[r2SCAN+DMFT at 600 K with a fixed double counting, paramagnetic] K4Ti2ZnAs4 (P-42m), double counting: fixed, bands: r2scan, kelvin: 600: paramagnet's gap by DMFT = 0.0 eV, paramagnet's largest lasting local moment along one axis by DMFT = 0.66 μB, largest instantaneous local moment along one axis by DMFT = 1.62 μB
[r2SCAN+DMFT at 600 K with a fixed double counting, paramagnetic] Y12Fe2Ni2CuPb (Immm), double counting: fixed, bands: r2scan, kelvin: 600: paramagnet's gap by DMFT = 0.0 eV, mass enhancement by DMFT = 1.19, electronic heat capacity coefficient γ by DMFT, per formula unit = 27.9 mJ/(mol K²), paramagnet's largest lasting local moment along one axis by DMFT = 0.48 μB, largest instantaneous local moment along one axis by DMFT = 1.83 μB
[r2SCAN+DMFT at 600 K with a fixed double counting, paramagnetic] TiS (P-6m2): paramagnet's gap by DMFT = 0.0 eV, mass enhancement by DMFT = 1.19, largest instantaneous local moment along one axis by DMFT = 1.56 μB, paramagnet's largest lasting local moment along one axis by DMFT = 0.05 μB
[PBEsol+DMFT at 600 K with a fixed double counting, paramagnetic] Al₆C₆Cr₈Th₃Y (Cm), double counting: fixed, bands: pbesol, kelvin: 600: paramagnet's gap by DMFT = 0.0 eV, mass enhancement by DMFT = 1.50, electronic heat capacity coefficient γ by DMFT, per formula unit = 75.3 mJ/(mol K²), paramagnet's largest lasting local moment along one axis by DMFT = 0.57 μB, largest instantaneous local moment along one axis by DMFT = 2.04 μB